Simulation summary

Compound & Space group & Theory & Mean atomic volume [Å³ per atom] \\
\hline
PbZrF6 & Cmme & DFT-r2SCAN & 14.1 \\